Calculated properties

According to DFT-r2SCAN, Ti3Fe2O8 (C2/m, No. 12) has a mean distance from the Fe site to its 5 nearest neighbours of 2.062 Å.